DFT results

MnCo₂As (space group I4̄, #82) by r2SCAN → bulk modulus 135 GPa
Mg₅Ta₃N₈ (space group R3̄m, #166) by r2SCAN → bulk modulus 212 GPa
La₂BeGeSiB (space group P6₃mc, #186) by PBEsol → bulk modulus 99 GPa
AgMg₂AlSe₄ (space group I4̄2m, #121) by r²SCAN+rVV10 → bulk modulus 55 GPa
V3Mn4Ga (space group P4/mmm) by r2SCAN → bulk modulus 93 GPa
CrWF₆ (space group P2₁/m, #11) by r²SCAN+U → bulk modulus 35 GPa
V₁₁Mn₈Al₅ (space group C2/m, #12) by PBEsol → bulk modulus 185 GPa
CoF2 (space group P42/mnm) by r²SCAN+U → bulk modulus 115 GPa [lab value: bulk modulus = 110.41 GPa (rutile, 298 K, adiabatic, Hill average from single-crystal elastic constants, ultrasonic pulse)]